{"compound": "3C-SiC", "system": "phosphorus dopant on a carbon site, charge state +1, free-carrier scattering neglected, defect concentration 1 × 10²⁰ cm⁻³", "method": "PBEsol (partly with r2SCAN force constants) + T-matrix and Boltzmann transport", "remark": "the same calculation in r2SCAN missed its lab check on dopants that give free carriers; the defect's scattering is probably a little low", "avg. phonon-defect relaxation rate 1/τ_def (f = 2 THz) [ns⁻¹]": 0.074, "avg. phonon-defect relaxation rate 1/τ_def (f = 3 THz) [ns⁻¹]": 0.47, "avg. phonon-defect relaxation rate 1/τ_def (f = 4 THz) [ns⁻¹]": 2.1, "avg. phonon-defect relaxation rate 1/τ_def (f = 6 THz) [ns⁻¹]": 45, "avg. phonon-defect relaxation rate 1/τ_def (f = 8 THz) [ns⁻¹]": 130, "avg. phonon-defect relaxation rate 1/τ_def (f = 12 THz) [ns⁻¹]": 52}
{"compound": "ZnInGaO4 (zinc indium gallium oxide)", "space_group": "No. 160", "system": "tungsten dopant on a zinc site, ordered structure, +4 charge state, defect concentration 1×10²⁰ cm⁻³, electron-phonon scattering neglected", "method": "r2SCAN + T-matrix and Boltzmann transport", "remark": "this method missed its lab check on dopants that give free carriers; the defect's scattering is probably a little low; the real, disordered material conducts heat much less well", "avg. phonon-defect relaxation rate 1/τ_def (f = 0.5 THz) [ns⁻¹]": 0.13, "avg. phonon-defect relaxation rate 1/τ_def (f = 1 THz) [ns⁻¹]": 2.4, "avg. phonon-defect relaxation rate 1/τ_def (f = 1.5 THz) [ns⁻¹]": 17, "avg. phonon-defect relaxation rate 1/τ_def (f = 2 THz) [ns⁻¹]": 130, "avg. phonon-defect relaxation rate 1/τ_def (f = 3 THz) [ns⁻¹]": 150, "avg. phonon-defect relaxation rate 1/τ_def (f = 4 THz) [ns⁻¹]": 180}
{"compound": "corundum-type Ga2O3", "system": "lithium in an interstitial position, charge state +1, free-carrier scattering neglected, defect concentration 1 × 10²⁰ cm⁻³", "method": "r2SCAN + T-matrix and Boltzmann transport", "remark": "this method missed its lab check on dopants that give free carriers; the defect's scattering is probably a little low", "avg. phonon-defect relaxation rate 1/τ_def (f = 1.5 THz) [ns⁻¹]": 0.50, "avg. phonon-defect relaxation rate 1/τ_def (f = 2 THz) [ns⁻¹]": 1.6, "avg. phonon-defect relaxation rate 1/τ_def (f = 3 THz) [ns⁻¹]": 13, "avg. phonon-defect relaxation rate 1/τ_def (f = 4 THz) [ns⁻¹]": 61, "avg. phonon-defect relaxation rate 1/τ_def (f = 6 THz) [ns⁻¹]": 53, "avg. phonon-defect relaxation rate 1/τ_def (f = 8 THz) [ns⁻¹]": 99}
{"compound": "MgO", "space_group": "Fm-3m", "system": "vacancy on O's site, charge +2, no free-carrier scattering, 1e20 defects/cm³", "method": "HSE06 (partly with r2SCAN force constants) + T-matrix and Boltzmann transport", "remark": "the same calculation in r2SCAN missed its lab check on dopants that give free carriers; the defect's scattering is probably a little low; a lower structure may have been missed; this charge state may not be the stable one", "avg. phonon-defect relaxation rate 1/τ_def (f = 2 THz) [ns⁻¹]": 1.4, "avg. phonon-defect relaxation rate 1/τ_def (f = 3 THz) [ns⁻¹]": 6.3, "avg. phonon-defect relaxation rate 1/τ_def (f = 4 THz) [ns⁻¹]": 15, "avg. phonon-defect relaxation rate 1/τ_def (f = 6 THz) [ns⁻¹]": 49, "avg. phonon-defect relaxation rate 1/τ_def (f = 8 THz) [ns⁻¹]": 160, "avg. phonon-defect relaxation rate 1/τ_def (f = 12 THz) [ns⁻¹]": 170}